Simulation summary

1. Rh2NiGe (rhodium nickel germanide) (space group No. 225): MACE-MPA-0 (machine-learned potential) (remark: without LO-TO splitting) highest zone-center phonon frequency 180 cm-1
2. Sr2SbBr (space group No. 166): HSE06 hybrid DFT calculated band gap 1.65 eV
3. MnFe2Al (space group F-43m), neutral Mn vacancy, 32-atom cell: HSE06 hybrid DFT density of states within about 0.4 eV of the Fermi level 0.354 states/eV per atom, spin polarisation near the Fermi level -8.99 %, net spin moment of the cell 19.86 μB, largest spin moment on one atom 3.752 μB
4. Sc2Mn3Ge (space group P63/mmc), (10-10) surface, 8.5 Å film: DFT (PBEsol) net magnetic moment 0.34 μB/atom
5. CaSn2Te3 (calcium tin telluride) (space group No. 164): HSE06 hybrid DFT calculated smallest direct gap 0.949 eV, hole mass (harmonic mean over directions) 0.148 m_e
6. CuSrO6I (space group No. 149), neutral H in an interstitial position, supercell size: 27 atoms, reference: pure elements: r2SCAN meta-GGA (remark: doubtful: two programs disagree under PBEsol) formation energy -0.75 eV
7. Sc5Co2In4 (space group Pbam), (100) surface, 7.5 Å film: HSE06 hybrid DFT density of states within about 0.2 eV of the Fermi level 0.520 states/eV per atom
8. CaCr2Se4 (calcium chromium selenide) (space group No. 10), neutral H in an interstitial position, 28-atom host supercell: HSE06 hybrid DFT calculated widest gap near the Fermi level 0.566 eV, calculated gap between filled and empty levels 0.203 eV, net spin moment of the cell 25 μB, largest spin moment on one atom 3.554 μB